Computed values

| compound | system | method | remark | log10 surface reaction rate constant (s⁻¹, from the adsorbed state, 300 °C) | log10 surface reaction rate constant (s⁻¹, from the adsorbed state, 400 °C) |
|---|---|---|---|---|---|
| α-cristobalite SiO2(101) slab with 4.9 single Si–OH groups per square nanometer of surface | reaction O-SnMe3* + NH3 → O-SnMe2(NH2)* + CH4 (co-reactant's ligand exchange; following O-H* + SnMe4 → O-SnMe3* + CH4; the grafted Sn is bonded to one O of the surface), 1.63 nm² cell | transition-state theory on HSE06-D3(BJ)//r2SCAN+rVV10 with a CCSD(T) cluster correction | r2SCAN+rVV10 missed its lab check on barriers; a higher saddle may lie on the way | -4.1 | -1.8 |